At the PBE0-D3(BJ) on r2SCAN+rVV10 geometries level, the reaction Si-O + HBr → Si-Br + H-O of one molecule with one Si-O bond in amorphous Hf2Si2O5N2 network (at one 1.6 Å bond picked for a low transition state and for a low product, with the attacked Si bonded to 3 O and 1 N, and the leaving O to 1 Si and 1 Hf at an angle of 137° to the bond) (remark: a learned potential made the glass; the attacked bond doesn't fully break) shows a calculated supercell band gap at Γ in the product state of 4.96 eV.